rev-vdW-DF2//r²SCAN+rVV10 gives the reaction Mg(NH2)* + Cl* → Mg vacancy + MgCl(NH2)(g) at a top Mg atom (originally bonded to 5 Cl) on MgCl2(10-14) surface (A = 1.56 nm² per surface cell) (remark: not checked against measurements) a desorption energy (E_des) of the etch product of 3.57 eV.
rev-vdW-DF2//r²SCAN+rVV10 gives the reaction Co(NH3)* + 2 Cl* → Co vacancy + CoCl2(NH3)(g) at a top Co atom (originally bonded to 5 Cl) on CoCl2(10-14) surface (A = 1.49 nm² per surface cell) (remark: not checked against measurements) a desorption energy (E_des) of the etch product of 2.01 eV.
ωB97M-V//r²SCAN+rVV10 gives the reaction Zr(Me2amd)* + 3 F* → Zr vacancy + ZrF3(Me2amd)(g) (Me2amd = N,N'-dimethylacetamidinate) at a top Zr atom (originally bonded to 6 F) on β-ZrF4 (100) surface (A = 1.54 nm² per surface cell) (remark: not checked against measurements) a desorption energy (E_des) of the etch product of 4.15 eV.
r²SCAN+rVV10 predicts that the reaction Y(CH3)2* + F* → Y vacancy + YF(CH3)2(g) at a top Y atom (originally bonded to 3 O and 3 F) on Y2O3(111) (bixbyite, Ia-3, fluorinated surface, 3.1 F/nm²) (A = 1.94 nm² per surface cell) (remark: not checked against measurements; a state may be metastable) has a desorption energy (E_des) of the etch product of 8.09 eV.
RPBE//r²SCAN+rVV10 predicts that the reaction Sn(hfac)3* + F* → Sn vacancy + SnF(hfac)3(g) at a top Sn atom (originally bonded to 6 F) on SnF4(001) surface (A = 1.65 nm² per surface cell) (remark: not checked against measurements; a state may be metastable; crowded by its periodic images) has a desorption energy (E_des) of the etch product of -0.54 eV.
rev-vdW-DF2//r²SCAN+rVV10 predicts that the reaction Hf(acnac)2* + 2 F* → Hf vacancy + HfF2(acnac)2(g) (acnac = 4-iminopent-2-en-2-olate) at a top Hf atom (originally bonded to already come out onto the surface, 6.3 Å from its site, and has 6 F) on fluorine-terminated m-HfO2(-111) with a F surface density of 18.3 nm⁻² (after surface restructuring, in a cell of 1.31 nm²) (remark: not checked against measurements; the surface has many rebuilt forms, and lower ones may exist; the surface is metastable, as it has a lower form) has a desorption energy (E_des) of the etch product of 3.40 eV.
r²SCAN+rVV10 predicts that the reaction YH3* → Y vacancy + YH3(g) at a top Y atom (originally bonded to 8 F) on YF3(010) (1.66 nm² cell) (remark: not checked against measurements) has a desorption energy (E_des) of the etch product of 6.61 eV.
r²SCAN+rVV10 gives the reaction In(tfac)3* + 3 H* (on O) → In vacancy holding 3 H + In(tfac)3(g) (tfac = trifluoroacetylacetonate) at a top In atom (originally bonded to 5 O) on clean In2O3(111) surface of the bixbyite phase (A = 1.78 nm² per surface cell) (remark: not checked against measurements; a state may be metastable; crowded by its periodic images) a desorption energy (E_des) of the etch product of 3.95 eV.
rev-vdW-DF2//r²SCAN+rVV10 gives the reaction Al(HCOO)3* → Al vacancy + Al(HCOO)3(g) at a top Al atom (originally bonded to 5 F) on amorphous AlF3 (1.39 nm² cell) (remark: not checked against measurements; one site of one small amorphous model) a desorption energy (E_des) of the etch product of 3.76 eV.
HSE06-D3(BJ)//r²SCAN+rVV10 predicts that the reaction ZnCl2(THF)2* + 2 H* (on O) → Zn vacancy holding 2 H + ZnCl2(THF)2(g) at a top Zn atom (originally bonded to 3 O) on bare wurtzite ZnO(10-10) (1.34 nm² cell) (remark: not checked against measurements; a state may be metastable) has a desorption energy (E_des) of the etch product of 3.25 eV.
RPBE//r²SCAN+rVV10 predicts that the reaction Cu(CNCH3)2* + Cl* → Cu vacancy + CuCl(CNCH3)2(g) at a top Cu atom (originally bonded to 3 Cl) on CuCl(110) (1.60 nm² cell) (remark: not checked against measurements; the whole slab distorted, so it may not be the real surface) has a desorption energy (E_des) of the etch product of 0.35 eV.
RPBE//r²SCAN+rVV10 gives the reaction Cu(NH3)2* + 2 Cl* → Cu vacancy + CuCl2(NH3)2(g) at a top Cu atom (originally bonded to 4 Cl) on CuCl2(001) surface (A = 1.67 nm² per surface cell) (remark: not checked against measurements; a lower magnetic state may exist; a state may be metastable; its electronic state is in doubt) a desorption energy (E_des) of the etch product of -0.15 eV.
rev-vdW-DF2//r²SCAN+rVV10 predicts that the reaction Ga(HCOO)* + 2 F* → Ga vacancy + GaF2(HCOO)(g) at a top Ga atom (originally bonded to 5 F) on fivefold-coordinated site on GaF3(01-12) (A = 2.01 nm² per surface cell) (remark: not checked against measurements) has a desorption energy (E_des) of the etch product of 4.31 eV.
rev-vdW-DF2//r²SCAN+rVV10 gives the reaction AlH3* → Al vacancy + AlH3(g) at a top Al atom (originally bonded to 2 O and 2 F) on amorphous Al2O3 with 7.2 F per nm² (1.11 nm² cell) (remark: not checked against measurements; a state may be metastable; one patch of a glass that a learned potential made; the surface is metastable, as it has a lower form) a desorption energy (E_des) of the etch product of 1.73 eV.
r²SCAN+rVV10 predicts that the reaction Ni(Me2amd)2* → Ni vacancy + Ni(Me2amd)2(g) (Me2amd = N,N'-dimethylacetamidinate) at a top Ni atom (originally bonded to 5 Cl) on NiCl2(10-14) surface (A = 1.44 nm² per surface cell) (remark: not checked against measurements) has a desorption energy (E_des) of the etch product of 3.41 eV.
ωB97M-V//r²SCAN+rVV10 gives the reaction HfBr3* + F* → Hf vacancy + HfFBr3(g) at a top Hf atom (originally bonded to 6 F) on amorphous HfF4 (1.39 nm² cell) (remark: not checked against measurements; a state may be metastable; one site of one small amorphous model) a desorption energy (E_des) of the etch product of 2.77 eV.
ωB97M-V//r²SCAN+rVV10 predicts that the reaction AlCl3* → Al vacancy + AlCl3(g) at a top Al atom (originally bonded to 4 F and 2 O) on amorphous AlOF (after surface restructuring, in a cell of 1.39 nm²) (remark: not checked against measurements; a state may be metastable; one site of one small amorphous model) has a desorption energy (E_des) of the etch product of 4.73 eV.
rev-vdW-DF2//r²SCAN+rVV10 predicts that the reaction Sn(hfac)2* + 2 F* → Sn vacancy + SnF2(hfac)2(g) at a top Sn atom (originally bonded to 5 O and 1 F) on fluorinated rutile SnO2(110) (9.3 F/nm²) (A = 1.29 nm² per surface cell) (remark: not checked against measurements; a state may be metastable; crowded by its periodic images; sensitive to the slab's thickness) has a desorption energy (E_des) of the etch product of 2.24 eV.
r²SCAN+rVV10 predicts that the reaction HfBr2* + 2 F* → Hf vacancy + HfF2Br2(g) at a top Hf atom (originally bonded to 6 F) on HfF4(100) (1.52 nm² cell) (remark: not checked against measurements; a state may be metastable) has a desorption energy (E_des) of the etch product of 3.37 eV.
r²SCAN+rVV10 gives the reaction CuCl2(PMe3)* → CuCl2(PMe3)(g) at the added Cu atom (originally bonded to 3 Cu) on Cu(111) slab with an adatom (A = 1.37 nm² per surface cell) (remark: not checked against measurements; a ligand lies nearer to the terrace than to the adatom; a state may be metastable) a desorption energy (E_des) of the etch product of 3.26 eV.
ωB97M-V//r²SCAN+rVV10 predicts that the reaction Sr(acac)2* → Sr vacancy + Sr(acac)2(g) at a top Sr atom (originally bonded to 7 F) on SrF2(111) surface (A = 1.29 nm² per surface cell) (remark: not checked against measurements; crowded by its periodic images) has a desorption energy (E_des) of the etch product of 5.26 eV.
RPBE//r²SCAN+rVV10 predicts that the reaction Mo(CO)4* → Mo(CO)4(g) at the added Mo atom (originally bonded to 4 Mo) on Mo(110) with an adatom (1.75 nm² cell) (remark: not checked against measurements; a state may be metastable) has a desorption energy (E_des) of the etch product of 3.86 eV.
r²SCAN+rVV10 gives the reaction Rh(HCOO)2* → Rh(HCOO)2(g) at the added Rh atom (originally bonded to 3 Rh) on Rh(111) slab with an adatom (A = 1.55 nm² per surface cell) (remark: not checked against measurements; its electronic state is in doubt; r2SCAN+rVV10's magnetism here may be an artefact) a desorption energy (E_des) of the etch product of 3.85 eV.
r²SCAN+rVV10 predicts that the reaction Zr(NMe2)2* + 2 F* → Zr vacancy + ZrF2(NMe2)2(g) at a top Zr atom (originally bonded to already come out onto the surface, 6.4 Å from its site, and has 6 F) on fluorine-terminated m-ZrO2(-111) with a F surface density of 18.0 nm⁻² (after surface restructuring, in a cell of 1.33 nm²) (remark: not checked against measurements; includes a rearrangement of the surface; the surface has many rebuilt forms, and lower ones may exist; the surface is metastable, as it has a lower form) has a desorption energy (E_des) of the etch product of 3.18 eV.